Compound & Symmetry & Functional & Calculated VBM–CBM gap [eV] & measured \\
\hline
CsRb2TcCl8 & P2/m & HSE06 & 1.8 & - \\
CaBi2 & Cmcm & r²SCAN+rVV10 & 0.0 & band gap = 0 eV (a metal, no gap) \\